DFT results

| Crystal | System | Method | Remark | Hf 4f7/2 core-level shift with respect to the substrate line [eV] |
|---|---|---|---|---|
| bare monoclinic HfO2(-111) | surface Hf atom (bonded to 6 O, and to F of the adsorbate; 1.1 Å below the adsorbate-free surface's top heavy atom) beside intact adsorbed CHF3, coverage 0.76 per nm² | HSE06 ΔSCF on r2SCAN+rVV10 geometries | its lab check passed, but had no case like this; less sure for a transition metal in a compound | 0.33 |